Computed values

At the EV93 level, CuAg₂Ni₃O₆ (No. 12) shows an average DOS within approximately ±0.4 eV of the Fermi level of 0.387 states/eV per atom, a spin polarisation near the Fermi level of 85.19 % and a largest single-site spin moment (m_max) of 0.836 μB.
According to BLYP, Ti₂CrIr (No. 123) has an average DOS within approximately ±0.4 eV of the Fermi level of 0.864 states/eV per atom.